Computed values

Compound  Symmetry  System  Theory  Work function φ [eV]
β-antimony tetroxide (001) surface  #15  slab thickness = 9.1 Å  PBE+D3(BJ)  5.3